Computed values

compound	space group	system	theory	result
Ti2Ni3	No. 63	(0 0 1) surface, thickness t = 8.5 Å	r2SCAN meta-GGA	surface formation energy 2.03 J m-2
Sr2SeI2	No. 12	-	r2SCAN+D3(BJ)	volume 38.9 Å³/atom